formula	case	method	remark	result
Si dangling bond (backed by two N and one O) with added Br near the interface of SiO2 on Si3N4	depth in a-Si3N4 = 0.7 Å, relative to interface 2	HISS	one site in one model; its depth differs with its charge; the site was built around H, so may be tight; a lower structure may be missing; not checked against measurements	binding energy of Br relative to a free Br atom (positive if bound), Fermi level at the VBM of amorphous Si3N4 0.82 eV
Si dangling bond (backed by two Ge and one O) with added Br near the interface of HfO2/SiO2 on Si0.75Ge0.25(001) strained to Si	0.4 Å into the Si0.75Ge0.25 from interface 4, lower (001) face of Si0.75Ge0.25 against SiO2	hybrid DFT (HSE06)	one site in one model; the site was built around H, so may be tight; a lower structure may be missing; not checked against measurements	Br binding energy at fixed charge state q = 0 (free-atom reference, positive = bound) 3.67 eV; Br binding energy Eb (free-atom reference, EF at the Si0.75Ge0.25 VBM, positive = bound) 3.67 eV; Eb vs. free Br atom (EF = Ev + Eg/2 in Si0.75Ge0.25, > 0 if bound) 3.67 eV; Br removal energy referenced to the free atom at EF = Ev + Eg of Si0.75Ge0.25 (positive if bound) 3.45 eV